Computed values

rock-salt ScS by vdW-DF-cx → density of states N(E) averaged over approximately E_F ± 0.4 eV 0.505 states/eV per atom
tetragonal SrLa (P4/mmm) by PBEsol → density of states N(E) averaged over approximately E_F ± 0.4 eV 1.746 states/eV per atom, isotropic shear modulus μ (Hill approximation) 8.95 GPa, isotropic Young's modulus in the Voigt–Reuss–Hill (VRH) scheme 23.40 GPa, highest phonon frequency at q = 0 for the cell used in the calculation 126.7 cm-1, ν_VRH 0.307, isotropic aggregate V_P 2.658 km s⁻¹
L12 NbIr₃ by PBEsol → density of states N(E) averaged over approximately E_F ± 0.4 eV 0.422 states/eV per atom, isotropic shear modulus μ (Hill approximation) 227.8 GPa, isotropic Young's modulus in the Voigt–Reuss–Hill (VRH) scheme 561.3 GPa, elastic constant C11 580.8 GPa, elastic constant C12 233.3 GPa, elastic constant C44 273.1 GPa
Si2GeC (P-4m2) by GFN1-xTB (tight binding) → density of states N(E) averaged over approximately E_F ± 0.4 eV 0.112 states/eV per atom
rhombohedral Al (R3̄m) by PBEsol → density of states N(E) averaged over approximately E_F ± 0.4 eV 0.250 states/eV per atom
cubic Ta₃NbC₄ (Pm3̄m) by PBEsol (remark: doubtful) → density of states N(E) averaged over approximately E_F ± 0.4 eV 0.317 states/eV per atom
cubic Ta₃Au (Fm3̄m) by PBE → density of states N(E) averaged over approximately E_F ± 0.4 eV 0.881 states/eV per atom, isotropic shear modulus μ (Hill approximation) 55.27 GPa, isotropic Young's modulus in the Voigt–Reuss–Hill (VRH) scheme 151.7 GPa, highest phonon frequency at q = 0 for the cell used in the calculation 169.3 cm-1, ν_VRH 0.372
cubic In₄As₃N (P4̄3m) by PBEsol (remark: doubtful) → density of states N(E) averaged over approximately E_F ± 0.4 eV 0.132 states/eV per atom
WC-type TaN by rSCAN → density of states N(E) averaged over approximately E_F ± 0.4 eV 0.041 states/eV per atom
hexagonal close-packed Na by PBEsol → density of states N(E) averaged over approximately E_F ± 0.4 eV 0.464 states/eV per atom, isotropic shear modulus μ (Hill approximation) 4.13 GPa, isotropic Young's modulus in the Voigt–Reuss–Hill (VRH) scheme 10.71 GPa, elastic constant C11 15.90 GPa, elastic constant C12 6.37 GPa, elastic constant C13 4.00 GPa; vs experimental value: Na (Im-3m): shear modulus = 2.53 GPa; Na (bcc, Im-3m): Young's modulus = 6.8 GPa (298 K)
hexagonal Mg₃In (P6₃/mmc) by r2SCAN → density of states N(E) averaged over approximately E_F ± 0.4 eV 0.392 states/eV per atom
tetragonal RhPt (P4/mmm) by LDA → density of states N(E) averaged over approximately E_F ± 0.4 eV 1.555 states/eV per atom
L12 LaSn3 (Pm-3m) by WC+SOC → density of states N(E) averaged over approximately E_F ± 0.4 eV 0.562 states/eV per atom
tetragonal TaNbC₂ (P4/mmm) by PBE (remark: doubtful) → density of states N(E) averaged over approximately E_F ± 0.4 eV 0.339 states/eV per atom
RuAl (R-3m) by SCAN → density of states N(E) averaged over approximately E_F ± 0.4 eV 0.693 states/eV per atom
cubic V (Im3̄m) by PBE → density of states N(E) averaged over approximately E_F ± 0.4 eV 1.557 states/eV per atom